Simulation summary

formula, space group, system, theory, remark, result, experiment
MgYZn2Ga, I-4m2, -, MACE-MPA-0 (machine-learned potential), -, minimum optical phonon frequency ω_min at the Γ point (imaginary modes negative) 88.13 cm^-1, -
TiPt5P, P4/mmm, -, MACE-MPA-0 (machine-learned potential), -, minimum optical phonon frequency ω_min at the Γ point (imaginary modes negative) 71.20 cm^-1, -
indium sulfide (In2S3), No. 167, +1.5% shear strain between [0001] and [1-100], PBEsol, -, minimum optical phonon frequency ω_min at the Γ point (imaginary modes negative) 61.85 cm^-1, -
cesium silver aluminum chloride (Cs2AgAlCl6), No. 225, on the lattice of Cs2KAlCl6, PBEsol, -, minimum optical phonon frequency ω_min at the Γ point (imaginary modes negative) -29.74 cm^-1; average high-frequency dielectric constant 3.283; orientationally averaged refractive index in the long-wavelength limit 1.812; birefringence (n_e − n_o) 0.000, -
CdMgSTe, No. 25, -, PBEsol, -, minimum optical phonon frequency ω_min at the Γ point (imaginary modes negative) 50.11 cm^-1, -
Au2Cu, P4/nmm, -, PET-MAD-S 1.6 (machine-learned potential), -, minimum optical phonon frequency ω_min at the Γ point (imaginary modes negative) 43.78 cm^-1, -
β-cristobalite SiO2, No. 122, -, PBEsol, -, minimum optical phonon frequency ω_min at the Γ point (imaginary modes negative) 126.1 cm^-1; average κ_L at room temperature 8.520 W/mK; phonon thermal conductivity perpendicular to the c-axis at room temperature 8.689 W/mK; c-axis lattice thermal conductivity at room temperature 8.183 W/mK; isotropic average of the lattice thermal conductivity tensor at room temperature in the absence of isotopic disorder 8.533 W/mK, "SiO2 (amorphous, vitreous silica): thermal conductivity = 1.4 W/(m K) (298 K); SiO2 (low quartz, P3121): thermal conductivity = 10.4 W/(m K) (single crystal, along c, 298 K); SiO2 (α-quartz, P3121): thermal conductivity = 6.5 W/(m K) (single crystal, in the basal plane)"
ordered Ti0.2Zr0.8, No. 87, -, HSE06, -, minimum optical phonon frequency ω_min at the Γ point (imaginary modes negative) 82.98 cm^-1, -
intermetallic LiAgIn2, No. 225, -, r2SCAN, -, minimum optical phonon frequency ω_min at the Γ point (imaginary modes negative) 95.61 cm^-1, -
Cs2CaCl2I2, No. 139, -1.5% uniaxial strain along [100], PBEsol, -, minimum optical phonon frequency ω_min at the Γ point (imaginary modes negative) 28.97 cm^-1; average high-frequency dielectric constant 3.136; orientationally averaged refractive index in the long-wavelength limit 1.771, -
PbRuTeO6, P312, -, MACE-MPA-0 (machine-learned potential), -, minimum optical phonon frequency ω_min at the Γ point (imaginary modes negative) 67.72 cm^-1, -
ordered RbCl0.25Br0.75, No. 221, -1.2% uniaxial strain along [110], PET-MAD-S 1.6+D3(BJ) (machine-learned potential), -, minimum optical phonon frequency ω_min at the Γ point (imaginary modes negative) 32.28 cm^-1, -
calcium platinum boride (Ca2PtB), No. 160, -, SevenNet-l3i5 (machine-learned potential), -, minimum optical phonon frequency ω_min at the Γ point (imaginary modes negative) 106.9 cm^-1, -
mercury tin selenide (HgSnSe), No. 156, -, PBEsol, -, minimum optical phonon frequency ω_min at the Γ point (imaginary modes negative) 70.20 cm^-1, -
N, No. 15, at 6 GPa, rVV10, -, minimum optical phonon frequency ω_min at the Γ point (imaginary modes negative) 118.6 cm^-1, -
intermetallic Ir2CuTa, No. 225, -, PBEsol, -, minimum optical phonon frequency ω_min at the Γ point (imaginary modes negative) 156.0 cm^-1, -
lanthanum indium fluoride (LaInF6), No. 148, -, SevenNet-l3i5 (machine-learned potential), -, minimum optical phonon frequency ω_min at the Γ point (imaginary modes negative) 42.27 cm^-1, -
silver zinc gallium selenide (AgZnGaSe3), No. 8, -, PBEsol, -, minimum optical phonon frequency ω_min at the Γ point (imaginary modes negative) 34.78 cm^-1, -
scandium gallium aluminum nitride (ScGaAlN3), No. 107, at 2.5 GPa, r2SCAN, -, minimum optical phonon frequency ω_min at the Γ point (imaginary modes negative) 134.0 cm^-1; average κ_L at room temperature 5.769 W/mK; phonon thermal conductivity perpendicular to the c-axis at room temperature 6.612 W/mK; c-axis lattice thermal conductivity at room temperature 4.082 W/mK; isotropic average of the lattice thermal conductivity tensor at room temperature in the absence of isotopic disorder 5.777 W/mK, -
ordered Ga0.5Al0.5N, No. 123, +3% uniaxial strain along [100], r2SCAN, doubtful: the differences between the cells may be largely numerical noise or rounding, minimum optical phonon frequency ω_min at the Γ point (imaginary modes negative) 195.7 cm^-1, -
Ga8P4As3Sb, No. 156, on the lattice of In8P4As3Sb, PET-MAD-S 1.6+D3(BJ) (machine-learned potential), -, minimum optical phonon frequency ω_min at the Γ point (imaginary modes negative) 30.39 cm^-1, -
sodium lanthanum thallium iodide (Na2LaTlI6), No. 146, -, PBEsol, -, minimum optical phonon frequency ω_min at the Γ point (imaginary modes negative) 23.71 cm^-1; average high-frequency dielectric constant 4.219; orientationally averaged refractive index in the long-wavelength limit 2.054; birefringence (n_e − n_o) 0.009, -
silver gallium bismuth telluride (AgGa2BiTe2), No. 119, -, r2SCAN, -, minimum optical phonon frequency ω_min at the Γ point (imaginary modes negative) 30.99 cm^-1, -
Hf2TaSe3Te3, No. 156, "-4.5% biaxial strain in the (0001) plane, other dimensions held", rVV10, -, minimum optical phonon frequency ω_min at the Γ point (imaginary modes negative) 22.07 cm^-1, -
HfTiZrSn, P4mm, -, PBEsol, -, minimum optical phonon frequency ω_min at the Γ point (imaginary modes negative) 129.8 cm^-1, -
hafnium titanium rhodium antimonide (Hf3TiRh4Sb4), No. 215, -, r2SCAN, -, minimum optical phonon frequency ω_min at the Γ point (imaginary modes negative) 104.5 cm^-1, -
GeSi8C, No. 160, +1% biaxial strain in the (10-10) plane, PET-OMat-S (machine-learned potential), -, minimum optical phonon frequency ω_min at the Γ point (imaginary modes negative) 70.02 cm^-1, -
intermetallic ScTiW4, No. 216, on the lattice of ScTiFe4, SevenNet-0 (machine-learned potential), -, minimum optical phonon frequency ω_min at the Γ point (imaginary modes negative) -40.03 cm^-1, -
gold indium gallium oxide (Au2InGaO4), No. 58, -, PBEsol, -, minimum optical phonon frequency ω_min at the Γ point (imaginary modes negative) 39.92 cm^-1, -
intermetallic Sc3Ru2Au, No. 65, -, PET-OMat-S (machine-learned potential), -, minimum optical phonon frequency ω_min at the Γ point (imaginary modes negative) 80.16 cm^-1, -
cobalt boride (CoB), No. 62, "+3% biaxial strain in the (010) plane, other dimensions held", MACE-MPA-0 (machine-learned potential), -, minimum optical phonon frequency ω_min at the Γ point (imaginary modes negative) 149.6 cm^-1, -
Ba3La, P-6m2, on the lattice of Ba3Sr, HISS, -, minimum optical phonon frequency ω_min at the Γ point (imaginary modes negative) 18.11 cm^-1, -